Formula  System  Theory  Remark  Bond dissociation enthalpy at 298 K [kJ/mol]
the gas-phase reaction Ba(hfac)2 → Ba(hfac) + hfac  hfac: hexafluoroacetylacetonato  r2SCAN-D4//PBE0-D3(BJ)  not checked against measurements  452.3